Simulation summary

| Formula | Symmetry | System | Theory | Remark | WF [eV] |
|---|---|---|---|---|---|
| YTaN2 | Pnma | (010) facet, slab thickness = 4.8 Å | r²SCAN+SOC | - | 3.39 |
| In4Sn5 | C2/m | (010) facet, slab thickness = 4.8 Å | r²SCAN | - | 4.42 |
| BaAg2BSe4 | I-42m | (100) facet, slab thickness = 13.6 Å | GGA-PBEsol | - | 5.11 |
| Mg7InSn2 | I4/mmm | (100) surface, 4.8 Å film | GGA-PBEsol | - | 3.73 |
| TaAu2Cu | - | (110) surface slab, ca. 8 Å thick | HSE | - | 4.47 |
| LaHfRh2 | P4/mmm | (110) facet, slab thickness = 6.9 Å | r²SCAN+SOC | - | 3.24 |
| Co3Zn | P4/mmm | (110) facet, slab thickness = 7.1 Å | HSE | - | 4.17 |
| Y5Bi4S | I4/m | (110) surface, 20.4 Å film | r²SCAN+SOC | - | 3.73 |
| SrY4Se5 | C2/m | (100) facet, slab thickness = 11.8 Å | r²SCAN | - | 3.20 |
| TiNiAl2 | Cmcm | (001) facet, slab thickness = 12.5 Å | r²SCAN | - | 4.07 |
| Fe6PdNi5 | Cmmm | (010) facet, slab thickness = 15.9 Å | HSE12s | - | 4.20 |
| TiNiCu2 | - | (010) film, about 8 Å thick (on the ordered crystal's own axes), with Pt for the outermost Cu | GGA-PBEsol | doubtful: the cells may differ in a second way, such as a distortion that only some of them made, so their differences needn't come from the stated change | 4.84 |